Q: What does DFT (PBE) give for Li₃Si (C2/m, monoclinic)?
A: The energy of formation is -0.23 eV/atom.

Q: What does r²SCAN+U give for Ag₃Ni₂F₇ (C2/m, monoclinic)?
A: The energy of formation is -1.69 eV/atom.

Q: What does hybrid DFT (HSE06) give for CsCuZnSe₂ (I4̄m2, tetragonal)?
A: The energy of formation is -0.88 eV/atom.

Task: estimate the DFT (PBEsol) result for PdTa₂S₆ (C2/m, monoclinic).
Answer: energy of formation -0.91 eV/atom

Task: estimate the optB86b-vdW result for Cs5TlPo2S (Amm2).
Answer: energy of formation -0.92 eV/atom

Task: estimate the r²SCAN+rVV10 result for Be2AlCN (R3m).
Answer: energy of formation -0.70 eV/atom

Q: What does DFT (r2SCAN) give for LuAsSe (P4/nmm, tetragonal)?
A: The energy of formation is -1.51 eV/atom.

Task: estimate the DFT (r2SCAN) result for HfReSi (P6̄2m, hexagonal).
Answer: energy of formation -0.84 eV/atom

Task: estimate the r²SCAN+rVV10 result for SmBi₃ (P6₃/mmc, hexagonal).
Answer: energy of formation -0.46 eV/atom

Q: What does DFT (PBE) give for Th3Pd5-type Y₃Si₅?
A: The energy of formation is -0.69 eV/atom.

Q: What does r²SCAN+rVV10 give for TiSnSe₃ (Pnma, orthorhombic)?
A: The energy of formation is -0.96 eV/atom.

Task: estimate the DFT (PBE) result for calcium chromite spinel.
Answer: energy of formation -2.25 eV/atom
Measurements on CaCr2O4 (phase not stated) find a formation enthalpy of -1830 kJ/mol (298 K).

Task: estimate the DFT (PBE) result for HfIr (Cmcm).
Answer: energy of formation -0.90 eV/atom
Measurements on HfIr (phase not stated) find a formation enthalpy of -196.1 kJ/mol (crystal structure not reported).

Task: estimate the DFT (r2SCAN) result for NaLuO2 (R-3m).
Answer: energy of formation -3.06 eV/atom

Task: estimate the DFT (r2SCAN) result for LiCa (Pm3̄m, cubic).
Answer: energy of formation 0.00 eV/atom

Q: What does PBE+U give for distorted rutile CrF2 (P21/c)?
A: The energy of formation is -2.85 eV/atom.
Experiment gives CrF2 (P21/c) a formation enthalpy of -778 kJ/mol (298 K).